First-principles data

According to DFT (PBE), a C atom occupying a N lattice site in Ga2NP (P-4m2, tetragonal) (1-in-8 replacement) (remark: doubtful: it includes the strain energy of another functional's geometry) has a substitution energy E_sub of 1.91 eV.
According to PET-OMAD-S (machine-learned potential), InB2P3 (100) (Imm2, orthorhombic) (6.8 Å thick) has a surface energy γ of 1.00 J/m².
At the HSEsol level, a neutral Ti interstitial in half-Heusler TiPtGe (F-43m) (48-atom cell) (remark: doubtful) shows a theoretical largest Eg near the Fermi energy of 0.870 eV.
At the SevenNet-0 (machine-learned potential) level, TiHfPbSrO6 (I-4, tetragonal) shows a highest Γ-point phonon frequency of the simulation cell of 784.6 1/cm.
At the HSE06 hybrid DFT level, Zn5Mg3S8 (Pm, monoclinic) shows a theoretical energy band gap of 3.80 eV.
At the optB88-vdW level, the (110) surface of 3C-SiC (F-43m) (6.2 Å film, hydrogen-capped) shows an EA of 2.77 eV.
According to DFT (PBEsol), GaIn5As6 (Cm, monoclinic) has a formation energy of -0.20 eV per atom.
According to PET-MAD-S 1.6 (machine-learned potential), the (001) surface of rock-salt PbSe (Fm-3m) (18.6 Å film) has a surface energy γ of 0.20 J/m².